Simulation summary

Compound & Space group & System & Functional & Remark & Result \\
\hline
beta-Si3N4 & P63/m & C on Si's site next to Ti on Si's site, net spin 1 μB at charge -1 and 0 μB at charge -2, in a metastable form at charge -2 & DD-r2SCAN & it has rearranged away from the named sites & ΔQ (-1/-2) 5.35 amu^½ Å; largest single-atom relaxation between charge states -1 and -2 0.63 Å \\
sapphire (Al2O3) & - & Re-for-Al substitution (Re_Al), net spin 0 μB at charge +4 and 1 μB at charge +3 & DD-r2SCAN & an unsure charge correction & ΔQ (+4/+3) 1.25 amu^½ Å; largest single-atom relaxation between charge states +4 and +3 0.12 Å \\
ZrSiO4 & I41/amd & interstitial H, net spin 0 μB at charge +1 and 1 μB at charge 0 & hybrid DFT (HSE06) & one charge is never the lowest (negative U) & ΔQ (+1/0) 1.37 amu^½ Å; largest single-atom relaxation between charge states +1 and 0 0.10 Å \\
rutile TiO2 & P42/mnm, #136 & W-for-Ti substitution (W_Ti), net spin 0 μB at charge +2 and 1 μB at charge +1 & DD-r2SCAN & depends on the cell's size & ΔQ (+2/+1) 2.85 amu^½ Å; largest single-atom relaxation between charge states +2 and +1 0.13 Å \\
wurtzite ZnO & - & vacancy-F pair (V_Zn–F_O), net spin 1 μB at charge 0 and 0 μB at charge -1 & hybrid DFT (HSE06) & - & ΔQ (0/-1) 2.48 amu^½ Å; largest single-atom relaxation between charge states 0 and -1 0.15 Å \\
4H-SiC & - & P-As pair (P_C–As_Si), on the hexagonal site of C and the quasi-cubic site of Si, net spin 0 μB at charge +2 and 1 μB at charge +1, in a metastable form at charge +2 & HISS & the same atoms are lower as another defect; one charge is never the lowest (negative U); the pair isn't bound at some charges & ΔQ (+2/+1) 2.27 amu^½ Å; largest single-atom relaxation between charge states +2 and +1 0.24 Å \\
HfO2 & Pca21, #29 & Sc-for-Hf substitution (Sc_Hf), net spin 2 μB at charge +1 and 1 μB at charge 0 & hybrid DFT (HSE06) & the same atoms are lower as another defect & ΔQ (+1/0) 3.24 amu^½ Å; largest single-atom relaxation between charge states +1 and 0 0.16 Å \\
zinc-blende ZnSe & - & Ge-for-Zn substitution (Ge_Zn), net spin 0 μB at charge +2 and 1 μB at charge +1 & DD-r2SCAN & - & ΔQ (+2/+1) 3.24 amu^½ Å; largest single-atom relaxation between charge states +2 and +1 0.15 Å \\
zinc-blende GaAs & - & Ir-for-Ga substitution (Ir_Ga), net spin 0 μB at charge +2 and 1 μB at charge +1 & DFT (r2SCAN) & - & ΔQ (+2/+1) 2.29 amu^½ Å; largest single-atom relaxation between charge states +2 and +1 0.10 Å \\
wurtzite GaN & P63mc & interstitial Ta, net spin 1 μB at charge +2 and 0 μB at charge +1, in a metastable form at charge +2 & HISS & the same atoms are lower as another defect & ΔQ (+2/+1) 6.76 amu^½ Å; largest single-atom relaxation between charge states +2 and +1 0.43 Å \\
ordered Hf0.5Zr0.5O2 & Pc, #7 & H-vacancy pair (H_i–V_O), on the O site with 1 Hf + 2 Zr neighbours at a mean 2.11 Å, net spin 0 μB at charge +1 and 1 μB at charge 0 & hybrid DFT (HSE06) & one charge is never the lowest (negative U) & ΔQ (+1/0) 2.16 amu^½ Å; largest single-atom relaxation between charge states +1 and 0 0.17 Å \\
H interstitial defect near the Si3N4–GaN(1-100) interface & - & 5.8 Å into the GaN from interface 2, bonded to 1 Ga + 1 N at charge +1, bonded to 3 Ga at charge -1 & hybrid DFT (HSE06) & one site in one model; this method missed its lab check; includes rebonding & ΔQ (+1/-1) 7.4 amu^½ Å \\
InGaZnO4 & P2/m, #10 & F-Hf pair (F_i–Hf_In), with its cations ordered, on the In site with 6 O neighbours at a mean 2.19 Å, net spin 0 μB at charge +2 and 1 μB at charge +1 & DD-r2SCAN & the same atoms are lower as another defect & ΔQ (+2/+1) 4.57 amu^½ Å; largest single-atom relaxation between charge states +2 and +1 0.46 Å \\
interstitial O near the interface of SiO2 on the polar faces of 4H-SiC (model 3) & - & 0.3 Å into the 4H-SiC from interface 1, the Si face, (0001), of 4H-SiC against SiO2, bonded to 2 Si at charge 0, bonded to 2 Si at charge -2 & hybrid DFT (HSE06) & one site in one model; the defect moves or rebonds away from this site; its depth differs with its charge; this method missed its lab check; includes rebonding & ΔQ (0/-2) 18.7 amu^½ Å \\
interstitial C near the interface of Al2O3 on 4H-SiC(0001) & - & 0.6 Å into the amorphous Al2O3 from interface 2, the C face, (000-1), of 4H-SiC against Al2O3, bonded to 1 C + 1 O at charge +2, bonded to 1 Al + 1 C + 1 O at charge -4 & hybrid DFT (HSE06) & one site in one model; includes a wider rearrangement of the stack; not converged with the cell's size; this method missed its lab check; includes rebonding & ΔQ (0/-4) 22.2 amu^½ Å \\
cubic BAs & F-43m, #216 & Mn-for-B substitution (Mn_B), net spin 3 μB at charge +1 and 4 μB at charge 0 & hybrid DFT (HSE06) & may be a broken-symmetry spin state & ΔQ (+1/0) 1.24 amu^½ Å; largest single-atom relaxation between charge states +1 and 0 0.05 Å \\
C & Fd-3m & As on C's site next to a vacancy of C, net spin 2 μB at charge +1 and 1 μB at charge 0 & HISS & - & ΔQ (+1/0) 1.15 amu^½ Å; largest single-atom relaxation between charge states +1 and 0 0.13 Å \\
rutile GeO2 & P42/mnm & Cd on Ge's site, net spin 2 μB at charge 0 and 1 μB at charge -1 & hybrid DFT (HSE06) & - & ΔQ (0/-1) 0.90 amu^½ Å; largest single-atom relaxation between charge states 0 and -1 0.07 Å \\
As-vacancy defect near the interface of pseudomorphically strained In0.5Ga0.5As on InP(001) & - & 9.6 Å into the In0.5Ga0.5As from interface 2, at a site bonded to 2 Ga + 2 In & hybrid DFT (HSE06) & one site in one model; one charge is only metastable; this method missed its lab check; includes rebonding & ΔQ (+3/+1) 18.1 amu^½ Å \\
zinc-blende ZnS & - & Pb-for-Zn substitution (Pb_Zn), net spin 1 μB at charge +1 and 0 μB at charge 0 & DFT (r2SCAN) & - & ΔQ (+1/0) 1.67 amu^½ Å; largest single-atom relaxation between charge states +1 and 0 0.11 Å \\
2H-AlN & - & H-Ca pair (H_i–Ca_Al), net spin 1 μB at charge +1 and 0 μB at charge 0 & DFT (r2SCAN) & - & ΔQ (+1/0) 1.36 amu^½ Å; largest single-atom relaxation between charge states +1 and 0 0.14 Å \\
O interstitial near the amorphous HfO2/monolayer MoS2 interface & - & 0.1 Å into the monolayer MoS2 from interface 2, bonded to 3 Hf at charge +2, bonded to 3 Hf at charge -2 & HSE06+D3(BJ) & one site in one model; includes a wider rearrangement of the stack; the defect moves or rebonds away from this site; its depth differs with its charge; this method missed its lab check; includes rebonding & ΔQ (0/-2) 25.4 amu^½ Å \\
cubic Y2O3 & - & vanadium-for-Y substitution, on the Y site with 6 O neighbours at a mean 2.28 Å, net spin 1 μB at charge +1 and 2 μB at charge 0 & DFT (r2SCAN) & - & ΔQ (+1/0) 1.52 amu^½ Å; largest single-atom relaxation between charge states +1 and 0 0.15 Å \\
β-Ga2O3 & C2/m & Zr on Ga's site next to a vacancy of Ga, on the Ga site with 4 O neighbours at a mean 1.84 Å and the Ga site with 4 O neighbours at a mean 1.84 Å, net spin 2 μB at charge 0 and 1 μB at charge -1 & DFT (r2SCAN) & it has rearranged away from the named sites; one charge is never the lowest (negative U) & ΔQ (0/-1) 2.60 amu^½ Å; largest single-atom relaxation between charge states 0 and -1 0.20 Å \\
zinc-blende GaP & F-43m & Pd on Ga's site, net spin 3 μB at charge 0 and 2 μB at charge -1 & DFT (r2SCAN) & the spin is unsure & ΔQ (0/-1) 2.34 amu^½ Å; largest single-atom relaxation between charge states 0 and -1 0.11 Å \\
CuAu-type In0.5Ga0.5As & - & Ti-for-Ga substitution (Ti_Ga), net spin 0 μB at charge +1 and 1 μB at charge 0 & DFT (r2SCAN) & one charge would lose its carrier to a band & ΔQ (+1/0) 1.42 amu^½ Å; largest single-atom relaxation between charge states +1 and 0 0.05 Å \\
bixbyite In2O3 & - & H-C pair (H_i–C_O), net spin 1 μB at charge 0 and 0 μB at charge -1 & DD-r2SCAN & one charge is never the lowest (negative U) & ΔQ (0/-1) 3.12 amu^½ Å; largest single-atom relaxation between charge states 0 and -1 0.51 Å \\
diamond-cubic Ge & Fd-3m & C on Ge's site next to C on Ge's site, net spin 0 μB at charge 0 and 1 μB at charge -1 & DFT (r2SCAN) & the pair isn't bound at some charges & ΔQ (0/-1) 8.88 amu^½ Å; largest single-atom relaxation between charge states 0 and -1 0.96 Å \\
MgO & Fm-3m & Fe on Mg's site, net spin 4 μB at charge +2 and 5 μB at charge +1 & DFT (r2SCAN) & - & ΔQ (+2/+1) 1.47 amu^½ Å; largest single-atom relaxation between charge states +2 and +1 0.15 Å \\
an As vacancy near the interface of Al2O3 on cation-terminated In0.5Ga0.5As(001) & - & 2.0 Å into the In0.5Ga0.5As from interface 1, the upper cation-terminated (001) face of In0.5Ga0.5As against Al2O3, at a site bonded to 2 Ga + 2 In & hybrid DFT (HSE06) & one site in one model; one charge is only metastable; includes a wider rearrangement of the stack; not converged with the cell's size; this method missed its lab check; includes rebonding & ΔQ (-1/-3) 40.0 amu^½ Å \\